Computed values

binary-encounter-Bethe (BEB) theory on G0W0 levels//ωB97X-D3(BJ) gives gaseous S(OH) (name: hydroxosulfur) (remark: not checked against measurements) an electron energy at the peak of the ionization cross section of 74 eV.
binary-encounter-Bethe (BEB) theory on G0W0 levels//ωB97X-D3(BJ) predicts that gaseous OCH2CF3 (name: 2,2,2-trifluoroethoxyl radical) (remark: not checked against measurements) has an electron energy at the peak of the ionization cross section of 108 eV.
binary-encounter-Bethe (BEB) theory on G0W0 levels//ωB97X-D3(BJ) gives gaseous CF2BrI (name: bromodifluoroiodomethane) (remark: not checked against measurements) an electron energy at the peak of the ionization cross section of 73 eV.
binary-encounter-Bethe (BEB) theory on G0W0 levels//ωB97X-D3(BJ) predicts that gaseous InMe2(SiCl3) (name: dimethyl(trichlorosilyl)indium) (remark: not checked against measurements) has an electron energy at the peak of the ionization cross section of 69 eV.
binary-encounter-Bethe (BEB) theory on G0W0 levels//ωB97X-D3(BJ) gives gaseous GeCl2(thf) (name: dichloro(tetrahydrofuran)germanium) (remark: not checked against measurements) an electron energy at the peak of the ionization cross section of 70 eV.
binary-encounter-Bethe (BEB) theory on G0W0 levels//ωB97X-D3(BJ) gives gaseous TeMe(OtBu) (name: (tert-butoxo)(methyl)tellurium) (remark: not checked against measurements) an electron energy at the peak of the ionization cross section of 69 eV.
binary-encounter-Bethe (BEB) theory on G0W0 levels//ωB97X-D3(BJ) gives gaseous SeBr3 (name: selenium tribromide) (remark: not checked against measurements) an electron energy at the peak of the ionization cross section of 59 eV.
binary-encounter-Bethe (BEB) theory on Hartree-Fock orbitals with an ωB97M-V threshold predicts that gaseous Mg(OH)(hfac) (name: (hexafluoroacetylacetonato)(hydroxo)magnesium) (remark: not checked against measurements) has an electron energy at the peak of the ionization cross section of 108 eV.
binary-encounter-Bethe (BEB) theory on G0W0 levels//ωB97X-D3(BJ) gives gaseous SiMe3(nPr) (name: trimethyl(propyl)silane) (remark: not checked against measurements) an electron energy at the peak of the ionization cross section of 70 eV.
binary-encounter-Bethe (BEB) theory on G0W0 levels//ωB97X-D3(BJ) gives gaseous 1,4-C6H4(NH2)2 (name: 1,4-diaminobenzene) (remark: not checked against measurements) an electron energy at the peak of the ionization cross section of 72 eV.
binary-encounter-Bethe (BEB) theory on G0W0 levels//ωB97X-D3(BJ) gives gaseous InH2 (name: indium dihydride) (remark: not checked against measurements) an electron energy at the peak of the ionization cross section of 64 eV.
binary-encounter-Bethe (BEB) theory on Hartree-Fock orbitals with an ωB97M-V threshold gives gaseous P(OH)(OiPr)2 (name: hydroxydiisopropoxyphosphine) (remark: not checked against measurements) an electron energy at the peak of the ionization cross section of 82 eV.
binary-encounter-Bethe (BEB) theory on G0W0 levels//ωB97X-D3(BJ) predicts that gaseous SrH2 (name: strontium dihydride) (remark: not checked against measurements) has an electron energy at the peak of the ionization cross section of 36 eV.
binary-encounter-Bethe (BEB) theory on G0W0 levels//ωB97X-D3(BJ) gives gaseous IF3 (name: iodine trifluoride) (remark: not checked against measurements) an electron energy at the peak of the ionization cross section of 100 eV.
binary-encounter-Bethe (BEB) theory on G0W0 levels//ωB97X-D3(BJ) predicts that gaseous SiCl2(OtBu) (name: (tert-butoxo)dichlorosilicon) (remark: not checked against measurements) has an electron energy at the peak of the ionization cross section of 73 eV.
binary-encounter-Bethe (BEB) theory on G0W0 levels//ωB97X-D3(BJ) gives gaseous GaOCl (name: chlorooxogallium) (remark: not checked against measurements) an electron energy at the peak of the ionization cross section of 80 eV.
binary-encounter-Bethe (BEB) theory on G0W0 levels//ωB97X-D3(BJ) gives gaseous GaMeF2 (name: difluoro(methyl)gallium) (remark: not checked against measurements) an electron energy at the peak of the ionization cross section of 100 eV.
binary-encounter-Bethe (BEB) theory on G0W0 levels//ωB97X-D3(BJ) gives gaseous BCl2(NiPr2) (name: dichloro(diisopropylamino)borane) (remark: not checked against measurements) an electron energy at the peak of the ionization cross section of 72 eV.
binary-encounter-Bethe (BEB) theory on G0W0 levels//ωB97X-D3(BJ) predicts that gaseous GaO2 (name: gallium dioxide) (remark: not checked against measurements) has an electron energy at the peak of the ionization cross section of 94 eV.
binary-encounter-Bethe (BEB) theory on G0W0 levels//ωB97X-D3(BJ) gives gaseous AlF3(NHMe2) (name: (dimethylamine)trifluoroaluminium) (remark: not checked against measurements) an electron energy at the peak of the ionization cross section of 94 eV.
binary-encounter-Bethe (BEB) theory on G0W0 levels//ωB97X-D3(BJ) predicts that gaseous ZnBrI (name: bromoiodozinc) (remark: not checked against measurements) has an electron energy at the peak of the ionization cross section of 62 eV.
binary-encounter-Bethe (BEB) theory on G0W0 levels//ωB97X-D3(BJ) gives gaseous SnMe3(OAc) (name: (acetato)trimethyltin) (remark: not checked against measurements) an electron energy at the peak of the ionization cross section of 75 eV.
binary-encounter-Bethe (BEB) theory on G0W0 levels//ωB97X-D3(BJ) predicts that gaseous InH(NH3) (name: amminehydridoindium) (remark: not checked against measurements) has an electron energy at the peak of the ionization cross section of 66 eV.
binary-encounter-Bethe (BEB) theory on G0W0 levels//ωB97X-D3(BJ) gives gaseous SnCl2(CO) (name: carbonyldichlorotin) (remark: not checked against measurements) an electron energy at the peak of the ionization cross section of 66 eV.